{"compound": "tetragonal Pt2LaGe2", "method": "DFT (r2SCAN)", "total magnetic moment per atom [μB/atom]": 0.0}
{"compound": "Ac2TlI2", "space_group": "P-3m1", "method": "rev-vdW-DF2", "total magnetic moment per atom [μB/atom]": 0.0}
{"compound": "SrBr2·2H2O", "space_group": "C2/c", "method": "r2SCAN+rVV10", "total magnetic moment per atom [μB/atom]": 0.0}
{"compound": "CuRaSi", "space_group": "P213", "method": "DFT (r2SCAN)", "total magnetic moment per atom [μB/atom]": 0.0}
{"compound": "Ni2SbAs2P", "space_group": "Pm", "method": "DFT (r2SCAN)", "total magnetic moment per atom [μB/atom]": 0.0}
{"compound": "Sn3MoTi4", "space_group": "P-31m", "method": "DFT (r2SCAN)", "total magnetic moment per atom [μB/atom]": 0.0}
{"compound": "NbO2Br", "space_group": "Cmcm", "method": "r2SCAN+rVV10", "total magnetic moment per atom [μB/atom]": 0.0}
{"compound": "α-Zn3P2", "space_group": "P42/nmc", "method": "DFT (r2SCAN)", "total magnetic moment per atom [μB/atom]": 0.0}
{"compound": "HfCeN2", "space_group": "R-3m", "method": "hybrid DFT (HSE06)", "total magnetic moment per atom [μB/atom]": 0.0}
{"compound": "RuScH", "space_group": "Pmma", "method": "DFT (r2SCAN)", "total magnetic moment per atom [μB/atom]": 0.0}
{"compound": "Al2Cd2S5", "space_group": "P-4", "method": "r2SCAN+rVV10", "total magnetic moment per atom [μB/atom]": 0.0}
{"compound": "ScPa9", "space_group": "P4/nmm", "method": "DFT (r2SCAN)", "total magnetic moment per atom [μB/atom]": 0.0}
{"compound": "MgPdAg4Zn4", "space_group": "R-3m", "method": "DFT (r2SCAN)", "total magnetic moment per atom [μB/atom]": 0.0}
{"compound": "Ca4PtO6", "space_group": "C2/m", "method": "DFT (r2SCAN)", "total magnetic moment per atom [μB/atom]": 0.0}
{"compound": "Ra2SiS4", "space_group": "P21/m", "method": "DFT (r2SCAN)", "total magnetic moment per atom [μB/atom]": 0.0}
{"compound": "V2GdK2RbO8", "space_group": "P-3m1", "method": "DFT (r2SCAN)", "remark": "the magnetic order is undecided", "total magnetic moment per atom [μB/atom]": 0.5}
{"compound": "BeCaO2", "space_group": "P3121", "method": "r2SCAN+rVV10", "total magnetic moment per atom [μB/atom]": 0.0}
{"compound": "CsLuO2", "space_group": "P21/m", "method": "r2SCAN+rVV10", "total magnetic moment per atom [μB/atom]": 0.0}
{"compound": "Sn3Hf5H8", "space_group": "P-3m1", "method": "DFT (r2SCAN)", "total magnetic moment per atom [μB/atom]": 0.0}
{"compound": "Ga3LiO5", "space_group": "Cm", "method": "DFT (r2SCAN)", "total magnetic moment per atom [μB/atom]": 0.0}
{"compound": "LuOBr", "space_group": "P4/nmm", "method": "r2SCAN+rVV10", "total magnetic moment per atom [μB/atom]": 0.0}
{"compound": "ThLaN2", "space_group": "I41/amd", "method": "DFT (r2SCAN)", "total magnetic moment per atom [μB/atom]": 0.0}
{"compound": "Y2TeS2", "space_group": "Immm", "method": "DFT (r2SCAN)", "total magnetic moment per atom [μB/atom]": 0.0}
{"compound": "La2Ir3Ge", "space_group": "R-3m", "method": "DFT (r2SCAN)", "total magnetic moment per atom [μB/atom]": 0.0}